Calculated properties

formula; system; theory; remark; result
the reaction cyclo[C(CH2CH3)(SiI3)CHCHCHCH]* → cyclo[C(CH2CH3)(SiI2)CHCHCHCH]* + I* on Si-terminated NiSi2(111); -; RPBE//rev-vdW-DF2; "the barrier may be too low, as DFT didn't follow the whole path; the reactant is unbound in this method, so this means little"; activation barrier from the adsorbed reactant 0.93 eV
rutile stannic oxide; Cu in an interstitial position (Cu_i); hybrid DFT (HSE06); -; "distance from the Cu atom to its nearest neighbour, O (charge +2) 1.85 Å; distance from the Cu atom to its nearest neighbour, O (charge +1) 1.90 Å"
wurtzite-structure Al0.75Sc0.25N with 12.5% cation-site occupancy by silicon and 4.17% charge-compensating metal-site vacancies; stress-free, one quasi-random Al28Sc12Si6N48 cell; DFT (r2SCAN); the same calculation in r2SCAN+rVV10 missed its lab check; electromechanical coupling kt² 14.1 %
dissociative ionization of gaseous NiCl2(NH3) into NiCl(NH3) + Cl⁺ + 2 e⁻ by electron impact; -; r2SCAN-D4//ωB97X-D3(BJ); not checked against measurements; thermochemical threshold energy at 0 K 16.61 eV
gaseous SiH3(CH2tBu); name: (neopentyl)silane; ωB97M-V without VV10//ωB97X-D3(BJ); not checked against measurements; mean static electronic polarizability 13.6 Å³
amorphous indium-gallium oxide (3:1 In:Ga); "O atom (bonded to 2 In and 1 Ga; 2.79 Å from the defect) at an O vacancy holding two H (charge 0; as two H on metals; the missing O was bonded to 1 In and 2 Ga; nearest metals Ga at 1.8 Å, In at 2.2 Å, Ga at 2.5 Å, Ga at 2.9 Å and Ga at 3.5 Å)"; HSE06 on r2SCAN geometries; "such values missed their lab check; a learned potential made the glass"; quadrupole coupling C_Q of ¹⁷O 2.86 MHz
biaxially strained (−1.5%) clean Si(001)-(2×1); neutral Sn atom on Si's site, 2.29 nm² cell; rev-vdW-DF2//r2SCAN+rVV10; r2SCAN+rVV10 missed its lab check; segregation energy from the ninth atomic layer to the sixth atomic layer (negative if favourable) -0.02 eV
TiCl4 on GaN(0001) with 75% of top Ga sites capped by OH and 25% by H2O; coverage 0.95 per nm², intact; r2SCAN+rVV10; "partly dissociated, with a bond stretched by over 18%; the slab has an unscreened polarization field; the surface is metastable, as it has a lower form; a bond of the surface opens"; "deformation energy of the surface 6.01 eV; deformation energy of the adsorbate 3.32 eV; interaction energy of the deformed adsorbate and surface -10.84 eV; nonlocal dispersion term of the adsorption energy -0.63 eV; zero-point energy change on adsorption 0.03 eV; highest harmonic wavenumber of the adsorbate 780 cm-1"
bare (001) surface of monoclinic HfO2; "surface O atom (bonded to 2 Hf; 0.3 Å below the surface's top heavy atom; one of 8 alike)"; HSE06 ΔSCF on r2SCAN+rVV10 geometries; "its lab check passed, but had no case like this; the surface is metastable, as it has a lower form"; "core-level O 1s binding energy (from the vacuum level, calibrated to one measured line) 535.10 eV; core-level O 1s binding-energy shift (relative to the substrate's own line) -0.94 eV"
dissociative electron ionisation of an isolated HfS2 molecule into HfS⁺, atomic sulfur and 2 outgoing electrons; -; r2SCAN-D4//ωB97X-D3(BJ); not checked against measurements; thermochemical threshold energy at 0 K 12.43 eV
perovskite compound KTaO3; (001) film at -2% biaxial strain, space group P4mm; HSE06 on r2SCAN+rVV10 geometries; not checked against measurements; computed band gap 3.8 eV
dissociative electron capture by gaseous C2H3Cl to give C2H3⁻ and atomic chlorine; parent molecule: chloroethylene; r2SCAN-D4//ωB97X-D3(BJ); not checked against measurements; thermochemical threshold energy at 0 K 3.45 eV
interstitial H near the interface of orthorhombic Hf0.5Zr0.5O2(100) on amorphous SiO2; 4.1 Å into the orthorhombic Hf0.5Zr0.5O2 from interface 2, bonded to 1 O at charge +1, bonded to 1 Hf + 2 Zr at charge -1; hybrid DFT (HSE06); "one site in one model; the H stays a proton, with its electrons on the stack's own atoms; its depth differs with its charge; this method missed its lab check"; effective correlation energy U (charge 0) -3.24 eV
bare Ru(0001) versus β-Si3N4(0001) with 6.0 OH and 6.0 NH per nm²; "initial uptake of bis(ethylcyclopentadienyl)ruthenium after the inhibitor acetylacetone (enol) (100 Pa; a layer with a one-molecule gap in each cell wherever it stays), precursor at 10 Pa"; transition-state theory on r2SCAN+rVV10 (no better than guessing on published processes); "this method missed its lab check on sticking probabilities; first steps on ideal surfaces, not a film's selectivity; the slab has a lower form; this approach missed its lab check on selectivity; uptake on Ru(0001) may be too high"; "log10 of the uptake rate on Ru(0001) over that on hydroxylated Si3N4 (150 °C) 23.1; log10 of the uptake rate on Ru(0001) over that on hydroxylated Si3N4 (250 °C) 18.4; log10 of the uptake rate on Ru(0001) over that on hydroxylated Si3N4 (350 °C) 14.9"
polar orthorhombic (Pca21) Hf0.5Zr0.5O2 with Sc on 12.5% of the cation sites and Nb on 12.5% of the cation sites; stress-free, one quasi-random Hf12Zr12Sc4Nb4O64 cell, uniform polarization reversal through the tetragonal structure; DFT (r2SCAN); "the same calculation in r2SCAN+rVV10 missed its lab check; real films switch at far lower fields"; "intrinsic coercive field from the path's steepest slope (forward) 11.0 MV/cm; intrinsic coercive field from the path's steepest slope (backward) 12.5 MV/cm"
substitutional F at the O site in a-InGaZnO with In:Ga:Zn = 4:1:1; at an O site originally bonded to Zn at 1.96 Å, In at 2.09 Å, In at 2.14 Å, In at 2.20 Å, Fermi level at the conduction band minimum, against ½F2 and ½O2; DFT (r2SCAN); "a learned potential made the glass; not checked against measurements; one site in one model; in a larger cell the conduction band may take its electrons"; formation energy (charge -1) 1.63 eV